Simulation summary

Within r²SCAN0, Si2O3(SO4) (space group C2) is found to have an E_form of -2.33 eV per atom.
YCoGeH2 (space group P-6m2) was studied in r²SCAN+rVV10, where its E_form equals -0.46 eV per atom.
Rb4CuAuC4 (space group R-3m) was studied in HSE06, where its E_form equals 0.23 eV per atom.
Within r2SCAN, Ta2ON2 (space group Pnma) is found to have an E_form of -1.78 eV per atom.
Within r²SCAN+rVV10, AgSn2SbTe4 (space group P4/mmm) is found to have an E_form of -0.15 eV per atom.
Ra4Bi3O10 (space group I4/mmm) was studied in r2SCAN, where its E_form equals -2.02 eV per atom.
Within HSE06, Sr6Lu17AgO32 (space group Pm) is found to have an E_form of -3.36 eV per atom.
Within r2SCAN, Ca2Pd2Cd (space group Immm) is found to have an E_form of -0.68 eV per atom.
Within PBEsol, KY(SO4)2 (space group C2) is found to have an E_form of -2.18 eV per atom.
Within r²SCAN+U, BiMnF8 (space group Cmmm) is found to have an E_form of -2.25 eV per atom.
Within PBE, Ca2AuN (space group Cmcm) is found to have an E_form of -0.80 eV per atom.
Within r²SCAN+U, MnRuO4 (space group I4_1md) is found to have an E_form of -1.57 eV per atom.
NaCo5O6 (space group P1) was studied in r²SCAN+U, where its E_form equals -1.28 eV per atom.
Li4NiFe3O8 (space group C2/m) was studied in r²SCAN+U, where its E_form equals -1.81 eV per atom.
KTl2BSe3 (space group P2_1/m) was studied in r2SCAN, where its E_form equals -0.63 eV per atom.
Within HSE06, NaZnGeF7 (space group Ima2) is found to have an E_form of -2.66 eV per atom.